Calculated properties

Q: What does HSE06 hybrid DFT give for V_Si near the interface of SiO₂ on the polar faces of 4H-SiC, model 3 (SiO₂/4H-SiC(0001) (Si face) interface 1, site in the 4H-SiC 5.8 Å from the interface, 4 C neighbours) (remark: one site in one model)?
A: The net spin moment (charge state -3) is 1 μB, the shortest distance across the vacancy, C-C (charge state -3) is 3.18 Å and the largest Hirshfeld spin of one atom, on C (charge state -3) is 0.55 μB.

Task: estimate the HSE06 hybrid DFT result for Cl interstitial near the amorphous HfO₂/amorphous In₃GaZn₂O₈ interface (0.3 Å past interface 2 into the amorphous In₃GaZn₂O₈, for q = +1 bound to 1 O + 1 Zn, for q = -1 bound to 2 Hf + 1 Zn) (remark: one site in one model).
Answer: net spin moment (charge state +1) 0.00 μB, length of the Cl atom's shortest bond, to O (charge state +1) 1.684 Å and intrinsic atomic orbital (IAO) charge of the Cl atom (charge state +1) 0.31 e

Task: estimate the HSE06 hybrid DFT result for an As vacancy near the interface of Al2O3 on In-terminated InAs(001) (8.2 Å into the InAs from interface 2, the lower cation-terminated (001) face of InAs against Al2O3, at a site bonded to 4 In) (remark: one site in one model).
Answer: net spin moment (charge state +3) 0.00 μB and shortest distance across the vacancy, In-In (charge state +3) 5.20 Å

Task: estimate the HSE06 hybrid DFT result for a Ga dangling bond (backed by three N) with added F near the interface of Si3N4 on the polar faces of Al0.25Ga0.75N (0.6 Å into the Al0.25Ga0.75N from interface 1, the metal face, (0001), of Al0.25Ga0.75N against Si3N4) (remark: one site in one model; the passivant also bonds to other atoms).
Answer: net spin moment (charge state +2) 0.00 μB, length of the F atom's shortest bond, to Si (charge state +2) 1.669 Å and intrinsic atomic orbital (IAO) charge of the F atom (charge state +2) -0.47 e

Q: What does HSE06-D3(BJ) on r2SCAN+rVV10 geometries give for a single F atom on freestanding graphene with a pore formed by removing one C₆ ring and replacing the 6 edge atoms with O (TS geometry for crossing the membrane) (remark: an electronic state is unsure; the spin state depends on the k-mesh)?
A: The net spin moment is 0.39 μB.

Q: What does HSE06 hybrid DFT give for an N dangling bond (backed by two Si) with S in place of the N near the interface of Si3N4 on the polar faces of GaN (2.7 Å into the amorphous Si3N4 from interface 1, the Ga face, (0001), of GaN against Si3N4) (remark: one site in one model)?
A: The net spin moment (charge state +1) is 1 μB, the length of the S atom's shortest bond, to Si (charge state +1) is 2.095 Å, the intrinsic atomic orbital (IAO) charge of the S atom (charge state +1) is -0.17 e and the largest Hirshfeld spin of one atom, on N (charge state +1) is 0.36 μB.

Q: What does HSE06 hybrid DFT give for a Ga vacancy near the interface between HfO₂ and GaAs(110) (7.1 Å from interface 2 on the GaAs side, lower GaAs (110) abutting HfO₂, 4×As coordination) (remark: one site in one model; the defect moves or rebonds away from this site)?
A: The net spin moment (charge state +1) is 0.00 μB and the shortest distance across the vacancy, As-As (charge state +1) is 2.46 Å.

Q: What does HSE06 hybrid DFT give for an N vacancy with 2 H atoms added near the interface between Al₂O₃ and GaN(0001) (depth 0.9 Å in the GaN, N-polar (0001̄) face against Al₂O₃, interface 2) (remark: one site in one model)?
A: The net spin moment (charge state -1) is 0.00 μB.

Task: estimate the HSE06 hybrid DFT result for an In vacancy near the interface of Al2O3 on In-terminated InP(001) (0.2 Å into the InP from interface 1, the upper cation-terminated (001) face of InP against Al2O3, at a site bonded to 3 O + 2 P) (remark: one site in one model).
Answer: net spin moment (charge state +3) 0.00 μB and shortest distance across the vacancy, O-P (charge state +3) 1.50 Å

Task: estimate the HSE06 hybrid DFT result for an O vacancy near the interface of amorphous SiO2 on β-Ga2O3(-201) (3.8 Å into the β-Ga2O3 from interface 2, at a site bonded to 3 Ga) (remark: one site in one model).
Answer: net spin moment (charge state +2) 0.00 μB and shortest distance across the vacancy, Ga-Ga (charge state +2) 3.48 Å

Task: estimate the HSE06 hybrid DFT result for aluminum substituting for hafnium near the interface of amorphous HfO₂ on amorphous Al₂O₃ (5.5 Å from interface 2 in a-HfO₂, coordinated by 6 O) (remark: one site in one model).
Answer: net spin moment (charge state +1) 0.00 μB, length of the Al atom's shortest bond, to O (charge state +1) 1.834 Å and intrinsic atomic orbital (IAO) charge of the Al atom (charge state +1) 1.20 e

Task: estimate the HSE06 hybrid DFT result for interstitial O near the interface of amorphous HfO2 on amorphous SiO2 (6.0 Å into the amorphous HfO2 from interface 1, bonded to 2 O at charge +2, bonded to 3 Hf at charge -2) (remark: one site in one model).
Answer: net spin moment (charge state +1) 1 μB, length of the O atom's shortest bond, to O (charge state +1) 1.304 Å, intrinsic atomic orbital (IAO) charge of the O atom (charge state +1) -0.22 e and largest Hirshfeld spin of one atom, on O (charge state +1) 0.47 μB

Q: What does HSE06 hybrid DFT give for oxygen vacancy with 2 incorporated hydrogen atoms near the interface of amorphous Al₂O₃ on amorphous SiO₂ (5.2 Å from interface 1 on the amorphous Al₂O₃ side) (remark: one site in one model)?
A: The net spin moment (charge state 0) is 0.00 μB.

Q: What does HSE06 hybrid DFT give for Ti on Si's site near the interface of SiO2 on Si(001) (model 3) (1.6 Å from interface 2 in a-SiO₂, coordinated by 4 O) (remark: one site in one model)?
A: The net spin moment (charge state 0) is 0.00 μB, the length of the Ti atom's shortest bond, to O (charge state 0) is 1.769 Å and the intrinsic atomic orbital (IAO) charge of the Ti atom (charge state 0) is 1.57 e.

Task: estimate the HSE06 hybrid DFT result for In_Si in free-standing monolayer WSi₂N₄ (remark: such sites, shapes and spins missed their lab check).
Answer: net spin moment (charge -1) 0.0 μB, distance from the In atom to its nearest neighbour, N (charge -1) 2.02 Å, Bader charge of the In atom (charge -1) 1.67 e, net spin moment (charge -2) 1 μB, distance from the In atom to its nearest neighbour, N (charge -2) 2.13 Å and Bader charge of the In atom (charge -2) 1.16 e

Q: What does HSE06 hybrid DFT give for vacant O site near the boundary between non-crystalline ZrO₂ and non-crystalline Al₂O₃ (5.2 Å from interface 1 in a-Al₂O₃, coordinated by 3 Al) (remark: one site in one model)?
A: The net spin moment (charge state 0) is 0.00 μB and the shortest distance across the vacancy, Al-Al (charge state 0) is 2.86 Å.

Task: estimate the HSE06 hybrid DFT result for O interstitial near the amorphous Al₂O₃/amorphous InGa₃Zn₂O₈ interface (d = 5.8 Å from interface 1 into the a-InGa₃Zn₂O₈, bonded to 1 O (charge +2), bonded to 1 Ga, 2 In and 1 Zn (charge -2)) (remark: one site in one model).
Answer: net spin moment (charge state +1) 1 μB, length of the O atom's shortest bond, to O (charge state +1) 1.296 Å, intrinsic atomic orbital (IAO) charge of the O atom (charge state +1) -0.28 e and largest Hirshfeld spin of one atom, on O (charge state +1) 0.54 μB

Task: estimate the HSE06 hybrid DFT result for a Si dangling bond (backed by two Si and one Ge) with B in place of the Si near the interface of HfO2/SiO2 on Si0.75Ge0.25(001) strained to Si (0.5 Å into the Si₀.₇₅Ge₀.₂₅ from interface 1, its upper (001) face against SiO₂) (remark: one site in one model).
Answer: net spin moment (charge state -1) 1 μB, length of the B atom's shortest bond, to Si (charge state -1) 2.013 Å, intrinsic atomic orbital (IAO) charge of the B atom (charge state -1) -0.67 e and largest Hirshfeld spin of one atom, on B (charge state -1) 0.43 μB

Task: estimate the HSE06 hybrid DFT result for a complex of two neighboring N_Se defects, one in each Se plane, in free-standing single-layer 2H-MoSe₂ (remark: such sites, shapes and spins missed their lab check).
Answer: net spin moment (charge 0) 0.0 μB, net spin moment (charge -1) 1 μB and net spin moment (charge -2) 0.0 μB

Task: estimate the HSE06 hybrid DFT result for Ga_Si near the SiO₂/Al₀.₂₅Ga₀.₇₅N polar-face interfaces (within amorphous SiO₂, 1.8 Å from interface 1 (Al₀.₂₅Ga₀.₇₅N (0001), metal face, against SiO₂), 4 O neighbours at the site) (remark: one site in one model).
Answer: net spin moment (charge state 0) 1 μB, length of the Ga atom's shortest bond, to O (charge state 0) 1.762 Å, intrinsic atomic orbital (IAO) charge of the Ga atom (charge state 0) 1.21 e and largest Hirshfeld spin of one atom, on O (charge state 0) 0.66 μB

Task: estimate the HSE06 hybrid DFT result for a V_Si-2H complex near the Si₂N₂O/Si(001) interface (in the silicon, 3.5 Å away from interface 1) (remark: one site in one model).
Answer: net spin moment (charge state +2) 0.00 μB

Q: What does HSE06 hybrid DFT give for interstitial O near the Al₂O₃/Al₀.₂₅Ga₀.₇₅N(0001) interface (4.8 Å into the Al0.25Ga0.75N from interface 1, the Ga face, (0001), of Al0.25Ga0.75N against Al2O3, bonded to 2 Al + 2 Ga at charge +2, bonded to 3 Al at charge -2) (remark: one site in one model; the defect moves or rebonds away from this site)?
A: The net spin moment (charge state +2) is 2 μB, the length of the O atom's shortest bond, to Al (charge state +2) is 1.920 Å, the intrinsic atomic orbital (IAO) charge of the O atom (charge state +2) is -0.76 e and the largest Hirshfeld spin of one atom, on N (charge state +2) is 0.78 μB.

Task: estimate the HSE06-D3(BJ) on r2SCAN+rVV10 geometries result for one Cl atom on a free-standing trigonal prismatic (1H) WS₂ monolayer with one top-plane S atom removed (landing site when arriving from above).
Answer: net spin moment 1 μB and computed gap between the filled and empty levels at Γ (in a periodic sheet of 80 atoms) 1.10 eV

Q: What does HSE06 hybrid DFT give for V_O with 2 N substituted for 2 adjacent O near the amorphous SiO₂/amorphous InGaZnO₄ interface (model 2) (6.6 Å from interface 1 on the amorphous InGaZnO₄ side) (remark: one site in one model; involves a charge at which two N have bonded as N2 or its anion)?
A: The net spin moment (charge state +5) is 1 μB and the largest Hirshfeld spin of one atom, on N (charge state +5) is 0.40 μB.

Task: estimate the HSE06 hybrid DFT result for La on Hf's site near the interface of amorphous HfO2 on amorphous InGaZn4O7 (0.8 Å into the amorphous HfO2 from interface 1, at a site bonded to 5 O) (remark: one site in one model).
Answer: net spin moment (charge state -1) 0.00 μB, length of the La atom's shortest bond, to O (charge state -1) 2.172 Å and intrinsic atomic orbital (IAO) charge of the La atom (charge state -1) 0.94 e

Q: What does HSE06 hybrid DFT give for an O vacancy with added H near the interface of amorphous La2O3 on amorphous SiO2 (0.3 Å into the amorphous SiO2 from interface 1) (remark: one site in one model)?
A: The net spin moment (charge state +1) is 0.00 μB, the length of the H atom's shortest bond, to Si (charge state +1) is 1.502 Å and the intrinsic atomic orbital (IAO) charge of the H atom (charge state +1) is -0.25 e.

Task: estimate the HSE06+D3(BJ) result for an O vacancy with added 2 H near the interface of amorphous HfO2 on monolayer MoS2 (1.1 Å into the amorphous HfO2 from interface 1) (remark: one site in one model).
Answer: net spin moment (charge state +2) 0.00 μB

Q: What does RPBE-D3(0) on r2SCAN+rVV10 geometries give for one P atom on free-standing monolayer 1H-WS2 with one S vacancy in the upper face (where it lands from below)?
A: The net spin moment is 1 μB.

Task: estimate the HSE06 hybrid DFT result for gallium substituting for aluminum near the interface of amorphous Al₂O₃ on amorphous InGaZn₄O₇ (1.0 Å from interface 2 in a-Al₂O₃, coordinated by 5 O) (remark: one site in one model).
Answer: net spin moment (charge state 0) 0.00 μB, length of the Ga atom's shortest bond, to O (charge state 0) 1.839 Å and intrinsic atomic orbital (IAO) charge of the Ga atom (charge state 0) 1.10 e

Task: estimate the HSE06 hybrid DFT result for V_In near the HfO₂/In-terminated InAs(001) interface (6.7 Å into the InAs from interface 2, the lower cation-terminated (001) face of InAs against HfO2, at a site bonded to 4 As) (remark: one site in one model; the defect moves or rebonds away from this site).
Answer: net spin moment (charge state +3) 0.00 μB and shortest distance across the vacancy, As-As (charge state +3) 2.49 Å

Q: What does HSE06 hybrid DFT give for a Si dangling bond (backed by one Ge, one O and one Si) with As in place of the Si near the interface of HfO2/SiO2 on Si0.5Ge0.5(001) strained to Si (0.6 Å into the Si0.5Ge0.5 from interface 1, the upper (001) face of Si0.5Ge0.5 against SiO2) (remark: one site in one model)?
A: The net spin moment (charge state 0) is 0.00 μB, the length of the As atom's shortest bond, to O (charge state 0) is 1.830 Å and the intrinsic atomic orbital (IAO) charge of the As atom (charge state 0) is 0.39 e.

Q: What does HSE06-D3(BJ) on r2SCAN+rVV10 geometries give for one B atom on free-standing monolayer h-BN with a four-atom hole (one N and its three neighbours) whose 6 rim atoms each carry one H (where it lands) (remark: bonds of the sheet break open)?
A: The net spin moment is 1 μB and the computed gap between the filled and empty levels at Γ (in a periodic sheet of 74 atoms) is 2.73 eV.